Computed values

[r2SCAN] BaMg4Ag4 [No. 87] (remark: metallic, and in good metals electrons carry most of the heat): bulk/shear modulus ratio = 3.09, longitudinal acoustic velocity = 3.55 km/s, shear-wave speed cs = 1.69 km/s, average speed of sound = 1.90 km/s, θ_Debye = 193 K, minimal lattice thermal conductivity (k_min) = 0.45 W m⁻¹ K⁻¹
[r2SCAN] Ca2RuSn2 [No. 12] (remark: metallic, and in good metals electrons carry most of the heat): bulk/shear modulus ratio = 2.03, longitudinal acoustic velocity = 4.25 km/s, shear-wave speed cs = 2.32 km/s, average speed of sound = 2.58 km/s, θ_Debye = 261 K, minimal lattice thermal conductivity (k_min) = 0.57 W m⁻¹ K⁻¹
[r2SCAN+rVV10] AgCuZnGeTe4 [No. 82]: bulk/shear modulus ratio = 2.60, longitudinal acoustic velocity = 3.65 km/s, shear-wave speed cs = 1.84 km/s, average speed of sound = 2.06 km/s, θ_Debye = 201 K, minimal lattice thermal conductivity (k_min) = 0.44 W m⁻¹ K⁻¹
[r2SCAN] La2Ni9Si [No. 65] (remark: metallic, and in good metals electrons carry most of the heat): bulk/shear modulus ratio = 2.39, longitudinal acoustic velocity = 5.31 km/s, shear-wave speed cs = 2.75 km/s, average speed of sound = 3.08 km/s, θ_Debye = 380 K, minimal lattice thermal conductivity (k_min) = 1.0 W m⁻¹ K⁻¹
[r2SCAN] LaTaO4 [No. 15]: bulk/shear modulus ratio = 2.28, longitudinal acoustic velocity = 5.30 km/s, shear-wave speed cs = 2.79 km/s, average speed of sound = 3.12 km/s, θ_Debye = 387 K, minimal lattice thermal conductivity (k_min) = 1.1 W m⁻¹ K⁻¹
[r2SCAN] CaPt2AuO6 [No. 65] (remark: metallic, and in good metals electrons carry most of the heat): bulk/shear modulus ratio = 3.60, longitudinal acoustic velocity = 5.20 km/s, shear-wave speed cs = 2.34 km/s, average speed of sound = 2.64 km/s, θ_Debye = 340 K, minimal lattice thermal conductivity (k_min) = 1.0 W m⁻¹ K⁻¹
[r2SCAN] SrCa2PdO5 [No. 71]: bulk/shear modulus ratio = 1.98, longitudinal acoustic velocity = 6.64 km/s, shear-wave speed cs = 3.65 km/s, average speed of sound = 4.07 km/s, θ_Debye = 509 K, minimal lattice thermal conductivity (k_min) = 1.4 W m⁻¹ K⁻¹
[r2SCAN] Ca2Mn2As2N [No. 139] (remark: metallic, and in good metals electrons carry most of the heat): bulk/shear modulus ratio = 1.60, longitudinal acoustic velocity = 5.47 km/s, shear-wave speed cs = 3.19 km/s, average speed of sound = 3.54 km/s, θ_Debye = 401 K, minimal lattice thermal conductivity (k_min) = 0.95 W m⁻¹ K⁻¹
[r2SCAN+rVV10] Ba5Te4Se [Immm]: bulk/shear modulus ratio = 1.73, longitudinal acoustic velocity = 3.42 km/s, shear-wave speed cs = 1.96 km/s, average speed of sound = 2.17 km/s, θ_Debye = 187 K, minimal lattice thermal conductivity (k_min) = 0.34 W m⁻¹ K⁻¹
[r2SCAN] Zr8Sn [I4/mmm] (remark: metallic, and in good metals electrons carry most of the heat): bulk/shear modulus ratio = 2.41, longitudinal acoustic velocity = 4.71 km/s, shear-wave speed cs = 2.43 km/s, average speed of sound = 2.72 km/s, θ_Debye = 286 K, minimal lattice thermal conductivity (k_min) = 0.66 W m⁻¹ K⁻¹
[r2SCAN] Zr3Ni20B6 [Fm-3m] (remark: metallic, and in good metals electrons carry most of the heat): bulk/shear modulus ratio = 2.61, longitudinal acoustic velocity = 6.52 km/s, shear-wave speed cs = 3.28 km/s, average speed of sound = 3.68 km/s, θ_Debye = 504 K, minimal lattice thermal conductivity (k_min) = 1.5 W m⁻¹ K⁻¹
[r2SCAN] Ca6N3IBr2 [P-3m1]: bulk/shear modulus ratio = 1.51, longitudinal acoustic velocity = 5.46 km/s, shear-wave speed cs = 3.24 km/s, average speed of sound = 3.58 km/s, θ_Debye = 386 K, minimal lattice thermal conductivity (k_min) = 0.87 W m⁻¹ K⁻¹
[r2SCAN] AgZn4In [No. 216] (remark: metallic, and in good metals electrons carry most of the heat): bulk/shear modulus ratio = 5.28, longitudinal acoustic velocity = 3.46 km/s, shear-wave speed cs = 1.34 km/s, average speed of sound = 1.52 km/s, θ_Debye = 179 K, minimal lattice thermal conductivity (k_min) = 0.53 W m⁻¹ K⁻¹
[r2SCAN] La3Ir2 [No. 148] (remark: metallic, and in good metals electrons carry most of the heat): bulk/shear modulus ratio = 4.74, longitudinal acoustic velocity = 2.96 km/s, shear-wave speed cs = 1.20 km/s, average speed of sound = 1.36 km/s, θ_Debye = 135 K, minimal lattice thermal conductivity (k_min) = 0.33 W m⁻¹ K⁻¹
[r2SCAN+rVV10] HfTaSe4 [No. 12] (remark: metallic, and in good metals electrons carry most of the heat): bulk/shear modulus ratio = 1.40, longitudinal acoustic velocity = 3.13 km/s, shear-wave speed cs = 1.89 km/s, average speed of sound = 2.09 km/s, θ_Debye = 217 K, minimal lattice thermal conductivity (k_min) = 0.47 W m⁻¹ K⁻¹
[r2SCAN] Ca2InGaO5 [No. 36]: bulk/shear modulus ratio = 1.98, longitudinal acoustic velocity = 6.52 km/s, shear-wave speed cs = 3.58 km/s, average speed of sound = 3.99 km/s, θ_Debye = 507 K, minimal lattice thermal conductivity (k_min) = 1.4 W m⁻¹ K⁻¹
[r2SCAN+rVV10] Pr5Bi3 [No. 193] (remark: metallic, and in good metals electrons carry most of the heat): bulk/shear modulus ratio = 1.89, longitudinal acoustic velocity = 3.45 km/s, shear-wave speed cs = 1.92 km/s, average speed of sound = 2.14 km/s, θ_Debye = 200 K, minimal lattice thermal conductivity (k_min) = 0.40 W m⁻¹ K⁻¹
[r2SCAN] Ba3Zn2In3 [No. 63] (remark: metallic, and in good metals electrons carry most of the heat): bulk/shear modulus ratio = 1.87, longitudinal acoustic velocity = 3.01 km/s, shear-wave speed cs = 1.68 km/s, average speed of sound = 1.87 km/s, θ_Debye = 174 K, minimal lattice thermal conductivity (k_min) = 0.35 W m⁻¹ K⁻¹
[r2SCAN] LaY3Al8 [No. 156] (remark: metallic, and in good metals electrons carry most of the heat): bulk/shear modulus ratio = 1.32, longitudinal acoustic velocity = 6.22 km/s, shear-wave speed cs = 3.81 km/s, average speed of sound = 4.21 km/s, θ_Debye = 456 K, minimal lattice thermal conductivity (k_min) = 1.0 W m⁻¹ K⁻¹
[r2SCAN] B2 OsSi (remark: metallic, and in good metals electrons carry most of the heat): bulk/shear modulus ratio = 2.17, longitudinal acoustic velocity = 6.00 km/s, shear-wave speed cs = 3.20 km/s, average speed of sound = 3.58 km/s, θ_Debye = 457 K, minimal lattice thermal conductivity (k_min) = 1.3 W m⁻¹ K⁻¹
[r2SCAN] La3Ga4Al7 [C2/m] (remark: metallic, and in good metals electrons carry most of the heat): bulk/shear modulus ratio = 1.43, longitudinal acoustic velocity = 5.28 km/s, shear-wave speed cs = 3.18 km/s, average speed of sound = 3.51 km/s, θ_Debye = 382 K, minimal lattice thermal conductivity (k_min) = 0.86 W m⁻¹ K⁻¹
[r2SCAN+rVV10] Ba2SrAs [No. 160] (remark: metallic, and in good metals electrons carry most of the heat): bulk/shear modulus ratio = 2.32, longitudinal acoustic velocity = 2.46 km/s, shear-wave speed cs = 1.29 km/s, average speed of sound = 1.44 km/s, θ_Debye = 114 K, minimal lattice thermal conductivity (k_min) = 0.20 W m⁻¹ K⁻¹
[r2SCAN] Sc4Au2O [I4/mmm] (remark: metallic, and in good metals electrons carry most of the heat): bulk/shear modulus ratio = 4.80, longitudinal acoustic velocity = 4.32 km/s, shear-wave speed cs = 1.74 km/s, average speed of sound = 1.97 km/s, θ_Debye = 222 K, minimal lattice thermal conductivity (k_min) = 0.62 W m⁻¹ K⁻¹
[r2SCAN] Ti2As [No. 139] (remark: metallic, and in good metals electrons carry most of the heat): bulk/shear modulus ratio = 2.17, longitudinal acoustic velocity = 6.25 km/s, shear-wave speed cs = 3.34 km/s, average speed of sound = 3.73 km/s, θ_Debye = 441 K, minimal lattice thermal conductivity (k_min) = 1.1 W m⁻¹ K⁻¹
[r2SCAN] Ag4In3Sn2 [C2/m] (remark: metallic, and in good metals electrons carry most of the heat): bulk/shear modulus ratio = 5.03, longitudinal acoustic velocity = 3.01 km/s, shear-wave speed cs = 1.19 km/s, average speed of sound = 1.35 km/s, θ_Debye = 141 K, minimal lattice thermal conductivity (k_min) = 0.37 W m⁻¹ K⁻¹
[r2SCAN] Ba2Sr2PdAu2 [No. 12] (remark: metallic, and in good metals electrons carry most of the heat): bulk/shear modulus ratio = 2.74, longitudinal acoustic velocity = 2.54 km/s, shear-wave speed cs = 1.26 km/s, average speed of sound = 1.41 km/s, θ_Debye = 127 K, minimal lattice thermal conductivity (k_min) = 0.26 W m⁻¹ K⁻¹
[r2SCAN] FeIr [No. 221] (remark: metallic, and in good metals electrons carry most of the heat): bulk/shear modulus ratio = 2.54, longitudinal acoustic velocity = 5.03 km/s, shear-wave speed cs = 2.56 km/s, average speed of sound = 2.87 km/s, θ_Debye = 359 K, minimal lattice thermal conductivity (k_min) = 1.0 W m⁻¹ K⁻¹
[r2SCAN] ordered AuGaSe1.5S0.5 [No. 5]: bulk/shear modulus ratio = 2.03, longitudinal acoustic velocity = 2.76 km/s, shear-wave speed cs = 1.51 km/s, average speed of sound = 1.68 km/s, θ_Debye = 174 K, minimal lattice thermal conductivity (k_min) = 0.39 W m⁻¹ K⁻¹
[r2SCAN] LaNiAsN [P4/nmm] (remark: metallic, and in good metals electrons carry most of the heat): bulk/shear modulus ratio = 1.96, longitudinal acoustic velocity = 5.58 km/s, shear-wave speed cs = 3.08 km/s, average speed of sound = 3.43 km/s, θ_Debye = 405 K, minimal lattice thermal conductivity (k_min) = 1.0 W m⁻¹ K⁻¹
[r2SCAN+rVV10] Ca4Bi3 [No. 220] (remark: metallic, and in good metals electrons carry most of the heat): bulk/shear modulus ratio = 2.08, longitudinal acoustic velocity = 3.29 km/s, shear-wave speed cs = 1.78 km/s, average speed of sound = 1.99 km/s, θ_Debye = 187 K, minimal lattice thermal conductivity (k_min) = 0.38 W m⁻¹ K⁻¹
[r2SCAN] La4PdAg [No. 124] (remark: metallic, and in good metals electrons carry most of the heat): bulk/shear modulus ratio = 3.91, longitudinal acoustic velocity = 2.88 km/s, shear-wave speed cs = 1.26 km/s, average speed of sound = 1.42 km/s, θ_Debye = 135 K, minimal lattice thermal conductivity (k_min) = 0.31 W m⁻¹ K⁻¹
[r2SCAN+U] TlV4O10 [No. 2]: bulk/shear modulus ratio = 2.09, longitudinal acoustic velocity = 4.80 km/s, shear-wave speed cs = 2.59 km/s, average speed of sound = 2.90 km/s, θ_Debye = 361 K, minimal lattice thermal conductivity (k_min) = 0.98 W m⁻¹ K⁻¹